N4 Si1 Sn1 Zn2 (space group I-4, #82) (+2% biaxial strain in the (001) plane, other dimensions held) was studied in LDA, where its calculated minimum direct band gap equals 1.876 eV.
Ge4 Pb3 Si1 (space group Amm2, #38) was studied in PET-MAD-S 1.6 (machine-learned potential) (remark: metallic, and in good metals electrons carry most of the heat; the lattice part leaves out scattering by electrons, so may be too high), where its wavenumber of the lowest-lying optical phonon at the Brillouin zone centre (negative if imaginary) equals 28.73 1/cm, its average κ_L at 300 K equals 6.814 W m⁻¹ K⁻¹ and its average lattice thermal conductivity of the isotopically pure crystal at 300 K equals 6.977 W m⁻¹ K⁻¹.
Within r²SCAN+D4, Be4 Hg1 S5 (space group I-4m2, #119) (-2% uniaxial strain along [110]) is found to have an ε_∞ (isotropic average) of 5.686 and an orientationally averaged refractive index in the long-wavelength limit of 2.385.
Within optPBE-vdW, Cu1 P1 Y1 (space group P-6m2, #187) is found to have a DOS near E_F (about ±0.2 eV) of 0.488 states/eV per atom, an average v_F of 4.320 10⁵ m/s, a directionally averaged bare plasma frequency of 3.856 eV, an ω_p (basal plane) of 3.939 eV, a c-axis Drude plasma frequency of 3.684 eV and a ρ_0λ averaged over transport directions of 15.14 10⁻¹⁶ Ω m².